Computed values

With r²SCAN+rVV10 on rev-vdW-DF2 geometries, we obtain for an ordered monolayer of the phosphonic acid C2H7O3P (R-PO(OH)2 → RPO3H* + ½ H2, R = ethyl) on bare Ni(111) substrate (areal density 4.81 nm⁻², 1-molecule supercell) (remark: not checked against measurements) a reaction energy per molecule (from the uncoated surface and the gas, negative if favourable) of -1.99 eV and a work function of the uncoated surface of 5.02 eV. Calculations on an In atom (bonded to 6 O at 2.07 to 2.33 Å) in a-In–Ga–Zn–O with cation ratio In:Ga:Zn = 3:2:1 (no defects, quench #6) with r²SCAN with semicore states (remark: such values missed their lab check, which had only other elements; a learned potential made the glass) yield a quadrupole coupling C_Q of ¹¹⁵In of 197 MHz. With r²SCAN on HSE06 geometries, we obtain for a vacancy of O in ZrSiO4 (I41/amd) (charge +1, spin 1/2, about Cs symmetry) (remark: this charge is never the stable one) a net spin on all the O atoms of 0.34 electrons, a net spin on all the Si atoms of 0.52 electrons and a net spin on all the Zr atoms of 0.14 electrons. With PBEsol ΔSCF on r²SCAN+rVV10 geometries, we obtain for an S atom (in COS; bonded to C, and to Hf of the surface) of reacted COS (turned into CHO2S (with OH from the slab, on Hf)) on hydroxylated monoclinic HfO₂(1̄11) surface (2.3 terminal OH/nm², 2.3 bridging OH/nm²) (surface concentration Γ = 0.76 nm⁻²) (remark: its lab check passed, but had no case like this; other products may be lower) a core-level S 2p3/2 binding energy (from the vacuum level of the adsorbate-free surface, calibrated to one measured line) of 167.43 eV. Calculations on the aqueous ligand exchange [Ir(H₂O)₆]³⁺ + C₃H₂O₄²⁻ → [Ir(C₃H₂O₄)(H₂O)₄]⁺ + 2 H₂O (ligand, in any protonation state: malonate) with ωB97M-V/C-PCM//B3LYP-D4 with no outer waters (remark: the same calculation in ωB97M-V/SMD missed its lab check) yield a log10 of the binding constant at 25 °C of 40.7. With PBEsol ΔSCF on r²SCAN+rVV10 geometries, we obtain for a Ge atom (bonded to 4 Cl, and to O of the surface) of intact adsorbed GeCl4 on O-covered Ir(111) (0.25 ML, fcc sites, 2×2) (surface concentration Γ = 0.98 nm⁻²) (remark: its lab check passed, but had no case like this; a 3p hole stands in for the 3d one; at best metastable, as a reacted form is lower) a core-level Ge 3d5/2 binding energy (from the Fermi level, calibrated to one measured line) of 30.64 eV. With PBEsol ΔSCF on r²SCAN+rVV10 geometries, we obtain for a C atom (bonded to H, N and C; C-N 1.35 Å, C-C 1.38 Å) of intact adsorbed pyridine on AlN (0001) face with adsorbed fluorine (F/top-layer Al atomic ratio = 0.75) (surface concentration Γ = 1.00 nm⁻²) (remark: not checked against measurements; the slab has an unscreened polarization field; a bond of the surface opens) a core-level C 1s binding-energy shift (relative to C bonded to H, N and C in gaseous pyridine) of 0.12 eV. Calculations on a tungsten interstitial defect (Wᵢ) in rhombohedral Bi3 Sb1 Te6 (R3̄m) (ordered phase of the alloy) with r²SCAN+rVV10 (remark: this charge state isn't settled) yield a Bader charge of the W atom (defect charge +1) of 0.68 e and a Bader charge of the W atom (defect charge 0) of 0.60 e.